Calculated properties

1. LuNi4P2 [P42/mnm, #136]: PBE mean atomic volume 13 A^3/atom